We ran DFT-r2SCAN on ScAlCO in R-3m and found that its formation energy is -1.92 eV/atom.
We ran DFT-r2SCAN on monoclinic Ca2GaGeN in P21/m and found that its formation energy is -0.85 eV/atom.
We ran DFT-r2SCAN on Sc3B5O12 in Pmna and found that its formation energy is -3.10 eV/atom.
When orthorhombic ZnAlCrS4 in Imma is calculated with DFT-r2SCAN, the formation energy is -1.14 eV/atom.
We ran r2SCAN+U on KCoO2 in P4/nmm and found that its formation energy is -1.44 eV/atom.
When orthorhombic Ca3IrN3 in Cmcm is calculated with DFT-r2SCAN, the formation energy is -0.83 eV/atom.
We ran DFT-r2SCAN on rhombohedral Ba4Ir3NbO12 in R-3m and found that its formation energy is -2.25 eV/atom.
We ran DFT-r2SCAN on tetragonal Cu2GaBS4 in I-4 and found that its formation energy is -0.57 eV/atom.
When orthorhombic SiNF in Pmn21 is calculated with r2SCAN+rVV10, the formation energy is -2.21 eV/atom.
We ran r2SCAN+rVV10 on monoclinic SbSe2 in C2/m and found that its formation energy is -0.24 eV/atom.
When rhombohedral NiAuF6 in R-3 is calculated with r2SCAN+U, the formation energy is -1.51 eV/atom.
We ran DFT-r2SCAN on trigonal TlAs2O6 in P-31m and found that its formation energy is -1.24 eV/atom.
When cubic Sn6SiO8 in F-43m is calculated with DFT-r2SCAN, the formation energy is -1.67 eV/atom.
When tetragonal BaInAlTe4 in P4/nbm is calculated with r2SCAN+rVV10, the formation energy is -1.01 eV/atom.
We ran DFT-r2SCAN on orthorhombic SrTb2O4 in Pnma and found that its formation energy is -3.62 eV/atom.
We ran r2SCAN+rVV10 on rock-salt plutonium monotelluride and found that its formation energy is -1.45 eV/atom.